Q: What does r²SCAN give for Chevrel-phase Mo$_3$Te$_4$ (calculated at 600 K)?
A: The median free path of the heat carriers is 53 nm, the thermal-conductivity-weighted median phonon group velocity is 2.2 km/s and the thermal-conductivity-weighted median phonon lifetime is 25 ps.

Task: estimate the HSE06 with spin–orbit coupling result for holes in HfZr3S8 [R-3m].
Answer: Seebeck coefficient at room temperature and a carrier concentration of 1e+18 cm⁻³ 608 uV/K, Seebeck coefficient at room temperature and a carrier concentration of 1e+19 cm⁻³ 410 uV/K, Seebeck coefficient at room temperature and a carrier concentration of 1e+20 cm⁻³ 213 uV/K and Seebeck coefficient at room temperature and a carrier concentration of 1e+21 cm⁻³ 58 uV/K